Formula; Space group; Method; Wavelength at the reflectance minimum [nm]; dip reflectivity R_dip [%]
orthorhombic La4C2Br5; Immm; r2SCAN+rVV10; 650; 24
tetragonal Mg2CuZn; P4/mmm; r2SCAN; 480; 80
triclinic Mg5In6; P-1; r2SCAN; 630; 71
rhombohedral InTeS2; R-3m; r2SCAN+rVV10; 480; 23